When the protonolysis reaction Pt(NH$_2$)Cl(CO)$_2$(g) + NH$_3$(g) → Pt(NH$_2$)$_2$(CO)$_2$(g) + HCl(g) is calculated with ωB97X-D3(BJ), the reaction entropy at 298 K and 1 bar is -10.0 J/(mol K) and the zero-point contribution to the reaction enthalpy is -7.2 kJ/mol.
We ran ωB97X-D3(BJ) on the protonolysis reaction SiH$_2$Cl$_2$(g) + HBr(g) → SiHBrCl$_2$(g) + H$_2$(g) and found that its reaction entropy at 298 K and 1 bar is -20.2 J/(mol K) and its zero-point contribution to the reaction enthalpy is -7.8 kJ/mol.
We ran ωB97X-D3(BJ) on the protolytic ligand substitution of WCl$_5$(g) with CH$_3$C(O)OH(g) that produces W(CH$_3$C(O)O)Cl$_4$(g) and releases HCl(g) and found that its reaction entropy at 298 K and 1 bar is -30.4 J/(mol K) and its zero-point contribution to the reaction enthalpy is -11.2 kJ/mol.
We ran ωB97X-D3(BJ) on the gas-phase reaction HfCl4 + Si(NH2)(OSiH3)3 → Hf(NH2)Cl3 + SiCl(OSiH3)3 (second reactant: a molecular model of an amino group on oxide; surface modeled: silicon oxynitride) (remark: the pair has a much lower bound form, so the molecule may stay on the site instead) and found that its reaction entropy at 298 K and 1 bar is 38.8 J/(mol K).
When the gas-phase protolysis Ru(CH2CHCH2)2(cod) + N2H4 → Ru(CH2CHCH2)(NH2NH)(cod) + CH3CHCH2 (cod: 1,5-cyclooctadiene) is calculated with ωB97X-D3(BJ), the reaction entropy at 298 K and 1 bar is 24.9 J/(mol K) and the zero-point contribution to the reaction enthalpy is -4.8 kJ/mol.
We ran ωB97X-D3(BJ) on the gas-phase ligand exchange PtH(CH3)2Cp + BH3 → PtH2(CH3)Cp + BH2CH3 and found that its reaction entropy at 298 K and 1 bar is 17.5 J/(mol K) and its zero-point contribution to the reaction enthalpy is 2.3 kJ/mol.
When the gas-phase protolysis Pt(CH3)Cp(OH)2 + H2O → PtCp(OH)3 + CH4 is calculated with ωB97X-D3(BJ), the reaction entropy at 298 K and 1 bar is -19.4 J/(mol K) and the zero-point contribution to the reaction enthalpy is 3.7 kJ/mol.
When the protonolysis reaction Ti(OH)$_2$Br$_2$(g) + H$_2$O(g) → Ti(OH)$_3$Br(g) + HBr(g) is calculated with ωB97X-D3(BJ), the reaction entropy at 298 K and 1 bar is 3.5 J/(mol K) and the zero-point contribution to the reaction enthalpy is -8.8 kJ/mol.